{"formula": "InGaZnO₄ in the amorphous phase", "case": "O atom (of a hydroxyl; neighbours Ga at 1.96 Å (which has 5 O), Zn at 2.07 Å (5 O), In at 2.55 Å (5 O); H at 1.000 Å; 1.0 Å from the defect) at interstitial H (charge -1; as a hydroxyl; nearest metals Ga at 2.6 Å, Zn at 2.6 Å, Zn at 2.8 Å, In at 2.9 Å and In at 3.1 Å)", "xc": "r2SCAN", "remark": "such values missed their lab check; a learned potential made the glass; metals trap two of the electrons, and in HSE06 such forms are almost never as stable as charge +1", "¹⁷O NMR quadrupolar coupling parameter C_Q [MHz]": -4.19, "η (EFG)": 0.72}